Simulation summary

As measured, BeSe (F-43m) has a = 5.139 Å (sphalerite, 298 K) and a density of 4.32 g/cm³ (zincblende, calculated density). At the DFT-PBEsol level, B3 BeSe shows a length of lattice vector a of 5.141 angstrom, a density ρ of 4.302 g/cm3, an average nearest-neighbour interatomic distance of 2.226 angstrom, a shortest Be nearest-neighbour distance of 2.226 angstrom and a longest Be bond length in the first coordination shell of 2.226 angstrom.

According to PW91, NiAs-type CuSn has a D(E) averaged from about 0.2 eV below to about 0.2 eV above EF of 0.343 states/eV per atom and a mean Fermi speed of 11.48 10⁵ m/s.